Computed values

YSc₄In₃N₈ (yttrium scandium indium nitride) (Pm), neutral yttrium-on-indium antisite defect (YIn) (site 2 of 3), 32-site supercell by HSE06 hybrid DFT → computed largest spacing between adjacent energy levels near the Fermi level 2.198 eV, computed HOMO-LUMO gap 2.198 eV
CdZn3S2Se2 (Pm), neutral Zn-on-Cd antisite, 32-atom cell by DFT (PBEsol) → computed largest spacing between adjacent energy levels near the Fermi level 1.299 eV, computed HOMO-LUMO gap 1.299 eV